Within GGA-PBEsol, RbK2ScCl6 [R-3, no. 148] ([11-20] axis strained uniaxially by +1%) is found to have an energy relative to the unstrained cell of 0.177 meV/atom and a uniaxial stress, positive in tension of 0.183 GPa.
Within Stillinger-Weber (force field), CdZn3Hg2S5Se [Cm, no. 8] ((001) in-plane biaxial strain of +1.2%) is found to have an energy relative to the unstrained cell of 2.479 meV/atom and a mean in-plane stress, positive in tension of 1.448 GPa.
Within r²SCAN, Si3C [P-4m2] (-0.8% biaxial strain in the (001) plane) is found to have an energy relative to the unstrained cell of 1.545 meV/atom and a mean in-plane stress, positive in tension of -2.035 GPa.
Within GGA-PBEsol, Ag2GaBO4 [I-4, no. 82] ((001) in-plane biaxial strain of +0.75%) is found to have an energy relative to the unstrained cell of 0.456 meV/atom and a mean in-plane stress, positive in tension of 0.862 GPa.
BeCdO2 [I-42d, no. 122] ([100] axis strained uniaxially by -1%) was studied in GGA-PBEsol, where its energy relative to the unstrained cell equals 0.439 meV/atom and its uniaxial stress, positive in tension equals -1.303 GPa.
Within PET-OMAD-S (machine-learned potential), AlGa3P2Sb2 [C2] (-1% biaxial strain in the (100) plane) is found to have an energy relative to the unstrained cell of 1.428 meV/atom and a mean in-plane stress, positive in tension of -0.963 GPa.
Within GGA-PBEsol, HfZr2Co3Zn3In3 [Imm2, no. 44] ((001) in-plane biaxial strain of +1.5%) is found to have an energy relative to the unstrained cell of 2.274 meV/atom and a mean in-plane stress, positive in tension of 1.595 GPa.
Sr8RuIr3 [Pm-3m, no. 221] (uniaxially strained by +2% along [111], zero transverse strain) was studied in SevenNet-0 (machine-learned potential), where its energy relative to the unstrained cell equals 1.724 meV/atom and its uniaxial stress, positive in tension equals 0.828 GPa.
Within SevenNet-0 (machine-learned potential), Cr3Si-type V3Ge ([110] axis strained uniaxially by -1.2%) is found to have an energy relative to the unstrained cell of 0.852 meV/atom and a uniaxial stress, positive in tension of -1.666 GPa.
ordered In0.5Al0.5P [I-42d, no. 122] ((001) in-plane biaxial strain of +1.5%) was studied in rVV10, where its energy relative to the unstrained cell equals 3.289 meV/atom and its mean in-plane stress, positive in tension equals 1.464 GPa.
Within PET-OMAD-S (machine-learned potential), Ag2GeS3 [Cc, no. 9] (+1% biaxial (010) strain at constant perpendicular cell length) is found to have an energy relative to the unstrained cell of 1.671 meV/atom and a mean in-plane stress, positive in tension of 1.215 GPa.
GaAl3BAs5 [R3m, no. 160] ((0001) in-plane biaxial strain of -2.25%) was studied in GFN1-xTB (tight binding), where its energy relative to the unstrained cell equals 9.743 meV/atom and its mean in-plane stress, positive in tension equals -3.502 GPa.